## Co₃GaSn₂ (P6/mmm), (303̄1) surface
DFT-r2SCAN results
workfunction: 4.50 eV